First-principles data

At the rev-vdW-DF2//r2SCAN+rVV10 level, a neutral P atom on Ge's site in Ge(001)-2x1:Cl (1.28 nm² surface cell) (remark: r2SCAN+rVV10 missed its lab check) shows a segregation energy from the ninth atomic layer to the sixth atomic layer (negative if favourable) of -0.09 eV and a segregation energy from the ninth atomic layer to the top atomic layer, with that site's Cl gone to the gas as ½ Cl2 (negative if favourable) of 0.75 eV. According to rev-vdW-DF2//r2SCAN+rVV10, a neutral Ge atom on Si's site in clean Si(001)-2×1 at an in-plane strain of −1.5% (2.29 nm² surface cell) (remark: r2SCAN+rVV10 missed its lab check) has a segregation energy from the ninth atomic layer to the sixth atomic layer (negative if favourable) of 0.00 eV. According to RPBE//r2SCAN+rVV10, a neutral Al atom on Si's site in hydrogen-passivated silicon (001) 2×1 surface at +3.0% strain parallel to the surface (2.51 nm² surface cell) (remark: r2SCAN+rVV10 missed its lab check) has a segregation energy from the ninth atomic layer to the sixth atomic layer (negative if favourable) of -0.01 eV and a segregation energy from the ninth atomic layer to the top atomic layer, with that site's H gone to the gas as ½ H2 (negative if favourable) of -0.23 eV. According to HSE06-D3(BJ)//r2SCAN+rVV10, a neutral C atom on Ge's site in Ge(001)-2x1:H (1.28 nm² surface cell) (remark: r2SCAN+rVV10 missed its lab check) has a segregation energy from the ninth atomic layer to the sixth atomic layer (negative if favourable) of -0.03 eV. According to r2SCAN+rVV10, a neutral As atom on Ge's site in Cl-covered Ge(001)-2×1 (1.28 nm² cell) (remark: this method missed its lab check) has a segregation energy from the ninth atomic layer to the sixth atomic layer (negative if favourable) of -0.04 eV and a segregation energy from the ninth atomic layer to the top atomic layer, with that site's Cl gone to the gas as ½ Cl2 (negative if favourable) of 0.46 eV. At the rev-vdW-DF2//r2SCAN+rVV10 level, a neutral Ga atom on Si's site in Si(001)-2x1:Cl (2.36 nm² surface cell) (remark: r2SCAN+rVV10 missed its lab check) shows a segregation energy from the ninth atomic layer to the sixth atomic layer (negative if favourable) of -0.01 eV and a segregation energy from the ninth atomic layer to the top atomic layer, with that site's Cl gone to the gas as ½ Cl2 (negative if favourable) of 1.42 eV. At the r2SCAN+rVV10 level, a neutral P atom on Si's site in H-covered Si(001)-2×1, strained by +1.5% in its plane (2.44 nm² cell) (remark: this method missed its lab check) shows a segregation energy from the ninth atomic layer to the sixth atomic layer (negative if favourable) of -0.02 eV and a segregation energy from the ninth atomic layer to the top atomic layer, with that site's H gone to the gas as ½ H2 (negative if favourable) of -0.63 eV. According to HSE06-D3(BJ)//r2SCAN+rVV10, a neutral C atom on Si's site in hydrogen-passivated silicon (001) 2×1 surface at +1.5% strain parallel to the surface (2.44 nm² surface cell) (remark: r2SCAN+rVV10 missed its lab check) has a segregation energy from the ninth atomic layer to the sixth atomic layer (negative if favourable) of -0.03 eV. According to HSE06-D3(BJ)//r2SCAN+rVV10, a neutral Sb atom on Ge's site in Ge(001)-2x1:Cl (1.28 nm² surface cell) (remark: r2SCAN+rVV10 missed its lab check; its electronic state is in doubt) has a segregation energy from the ninth atomic layer to the sixth atomic layer (negative if favourable) of -0.07 eV and a segregation energy from the ninth atomic layer to the top atomic layer, with that site's Cl gone to the gas as ½ Cl2 (negative if favourable) of 0.04 eV. At the HSE06-D3(BJ)//r2SCAN+rVV10 level, a neutral Sn atom on Si's site in clean Si(001)-2×1 at an in-plane strain of −3.0% (2.22 nm² surface cell) (remark: r2SCAN+rVV10 missed its lab check) shows a segregation energy from the ninth atomic layer to the sixth atomic layer (negative if favourable) of -0.02 eV. At the RPBE//r2SCAN+rVV10 level, a neutral Ga atom on Ge's site in clean Ge(001)-(2×1) (1.28 nm² surface cell) (remark: r2SCAN+rVV10 missed its lab check; may include the trapping of the dopant's carrier) shows a segregation energy from the ninth atomic layer to the sixth atomic layer (negative if favourable) of -0.02 eV. At the rev-vdW-DF2//r2SCAN+rVV10 level, a neutral B atom on Ge's site in clean Ge(001)-2×1 at an in-plane strain of −3.0% (1.20 nm² surface cell) (remark: r2SCAN+rVV10 missed its lab check) shows a segregation energy from the ninth atomic layer to the sixth atomic layer (negative if favourable) of -0.01 eV. At the RPBE//r2SCAN+rVV10 level, a neutral Sb atom on Si's site in hydrogen-passivated silicon (001) 2×1 surface at +3.0% strain parallel to the surface (2.51 nm² surface cell) (remark: r2SCAN+rVV10 missed its lab check) shows a segregation energy from the ninth atomic layer to the sixth atomic layer (negative if favourable) of -0.03 eV and a segregation energy from the ninth atomic layer to the top atomic layer, with that site's H gone to the gas as ½ H2 (negative if favourable) of -1.23 eV. According to RPBE//r2SCAN+rVV10, a neutral As atom on Si's site in Si(001)-2x1:Br (2.36 nm² surface cell) (remark: r2SCAN+rVV10 missed its lab check) has a segregation energy from the ninth atomic layer to the sixth atomic layer (negative if favourable) of 0.01 eV and a segregation energy from the ninth atomic layer to the top atomic layer, with that site's Br gone to the gas as ½ Br2 (negative if favourable) of -0.14 eV. At the RPBE//r2SCAN+rVV10 level, a neutral Pb atom on Si's site in Si(001)-2x1:Cl (2.36 nm² surface cell) (remark: r2SCAN+rVV10 missed its lab check) shows a segregation energy from the ninth atomic layer to the sixth atomic layer (negative if favourable) of -0.02 eV.